Zn$_4$Se$_3$Te (No. 156) was studied in DFT (PBEsol), where its elastic constant C13 equals 34.72 GPa, its elastic constant C33 equals 116.8 GPa, its elastic constant C44 equals 21.94 GPa, its Poisson's ratio (Hill average) equals 0.307, its longitudinal speed of sound in a polycrystal equals 4.173 km/s and its transverse speed of sound in a polycrystal equals 2.203 km/s.
Within GFN1-xTB (tight binding), SnSi5C6 (P31m) is found to have an elastic constant C13 of 81.08 GPa, an elastic constant C33 of 434.6 GPa, an elastic constant C44 of 94.25 GPa, a Poisson's ratio (Hill average) of 0.246, a Vickers hardness (empirical estimate) of 17.83 GPa and a longitudinal speed of sound in a polycrystal of 9.405 km/s.